Calculated properties

Within r²SCAN, Pt substituting for Al in hcp Al in P63/mmc (1 in 36) is found to have a substitutional energy of -1.82 eV.
Sc-site In (5-fold site) in Sc5Te3 in P-31m (substitution level 1/30) was studied in r²SCAN, where its substitutional energy equals 0.87 eV.
Within PET-MAD-S 1.6 (machine-learned potential), Ta-site Sn in TaW2Mo3 in P4/mmm (substitution level 1/4) is found to have a substitutional energy of 1.05 eV.
Within GGA-PBEsol, Se-site As (site 2 of 5) in Cd7ZnSe5Te3 in Pm (substitution level 1/10) is found to have a substitutional energy of 1.74 eV.
N-site P (next to 3 Mg and 3 Ta) in Mg4Ta3MnN8 in R-3m (substitution level 1/16) was studied in r²SCAN, where its substitutional energy equals 3.93 eV.
Al-site Cd (3-fold site) in D011 nickel trialuminide (substitution level 1/24) was studied in mBEEF (remark: doubtful: it includes the strain energy of another functional's geometry), where its substitutional energy equals 1.07 eV.
Cu-site Mo in chalcopyrite copper gallium telluride in I-42d (substitution level 1/16) was studied in GGA-PBEsol, where its substitutional energy equals 3.12 eV.
Ge substituting for Al (site 3 of 4) in In3Al4P6As in Cm (1 in 12) was studied in r²SCAN (remark: doubtful), where its substitutional energy equals 2.22 eV.
Zr substituting for Sc in ScPtGa in Pnma (1 in 8) was studied in MACE-MPA-0 (machine-learned potential), where its substitutional energy equals 0.35 eV.
Rh-site Ag (next to 3 Ir and 9 Rh) in IrRh4 in R-3m (substitution level 1/28) was studied in r²SCAN+rVV10 (remark: doubtful: it includes the strain energy of another functional's geometry), where its substitutional energy equals 1.25 eV.
Se-site S (site 1 of 2) in Ag2Ga2Se3Te in C2 (substitution level 1/12) was studied in vdW-DF2, where its substitutional energy equals -0.28 eV.
Bi substituting for Te in Pt2Se3Te in P2/m (1 in 4) was studied in HSE (remark: doubtful: it includes the strain energy of another functional's geometry), where its substitutional energy equals 0.26 eV.
S substituting for As (site 2 of 4) in Al3B3As4Sb2 in P3m1 (1 in 12) was studied in MACE-MPA-0 (machine-learned potential), where its substitutional energy equals -0.56 eV.
Mo substituting for Hf in Hf2NiAl3 in P63/mmc (1 in 12) was studied in GGA-PBEsol, where its substitutional energy equals 0.45 eV.
Se-site Br in Zn7S4Se3 in R3 (substitution level 1/6) was studied in r²SCAN, where its substitutional energy equals 1.98 eV.
Within r²SCAN+SOC, Sn-site Ga (8-fold site) in Sr2AgSn5 in I4mm (substitution level 1/20) (remark: doubtful: it includes the strain energy of another functional's geometry) is found to have a substitutional energy of 0.06 eV.
Au-site Li in Au2Cu13 in P-1 (substitution level 1/4) was studied in r²SCAN+SOC (remark: doubtful: it includes the strain energy of another functional's geometry), where its substitutional energy equals -0.14 eV.
Within HSE, Sn-site B in calcium orthostannate (Ca2SnO4) in Pbam (substitution level 1/4) (remark: doubtful: it includes the strain energy of another functional's geometry) is found to have a substitutional energy of 1.40 eV.
Rh-site Ni in RhTe6I3 in R-3c (substitution level 1/4) was studied in MACE-MPA-0 (machine-learned potential) (remark: doubtful: it includes the strain energy of another functional's geometry), where its substitutional energy equals 1.22 eV.
Within GGA-PBEsol, Sr-site Ag in strontium orthostannate (Sr2SnO4) in P4_2/ncm (substitution level 1/8) is found to have a substitutional energy of 7.04 eV.
Within HSE, Sb-site Bi (4-fold site) in Ba3Mg2Cu2Sb4 in P-3m1 (substitution level 1/16) (remark: doubtful: it includes the strain energy of another functional's geometry) is found to have a substitutional energy of 0.42 eV.
Within r²SCAN+rVV10, W-site Zr in tungsten digermanide (WGe2) in I4/mmm (substitution level 1/9) is found to have a substitutional energy of -1.38 eV.
Within r²SCAN, V substituting for Nb (site 2 of 2) in Ta2Nb3CN4 in P-6m2 (1 in 12) is found to have a substitutional energy of 0.45 eV.
Zr-site Pt in a sheet of HfZrSnSe6 (substitution level 1/4) was studied in HSE (remark: doubtful: it includes the strain energy of another functional's geometry), where its substitutional energy equals 3.12 eV.